Formula; Functional; Minimum adsorbate–surface Hf–Si distance [angstrom]; Shortest Hf-Hf bond length at the adsorbate/surface interface [angstrom]; Minimum adsorbate–surface O–Hf distance [angstrom]; r_max(Hf–C), adsorbate-internal bonds [angstrom]; Maximum C-C bond length within the adsorbate [angstrom]; Hf-O bond length of the adsorbed species [angstrom]
Hf(CH3O)(MeCp)2 adsorbed on Si-terminated HfSi(210) (axes b < c < a); rev-vdW-DF2; 2.69; 3.42; 2.15; 2.57; 1.50; 2.11